{"compound": "β-diniobium carbide", "method": "PET-MAD-S 1.6 (machine-learned potential)", "formation energy per atom [eV/atom]": -0.60, "experimental value": "Nb2C (α, orthorhombic): formation enthalpy = -191.5 kJ/mol"}